Simulation summary

PdRhV₂ (P4/mmm, No. 123) by r²SCAN => average Bader volume per V atom 10.3 Å^3, average Bader volume per Rh atom 17.4 Å^3, average Bader volume per Pd atom 17.1 Å^3
MoTiCa₂O₆ (P1̄, No. 2) by r2SCAN+U => average Bader volume per Ca atom 11.4 Å^3, average Bader volume per Ti atom 6.8 Å^3, average Bader volume per Mo atom 10.2 Å^3, average Bader volume per O atom 12.7 Å^3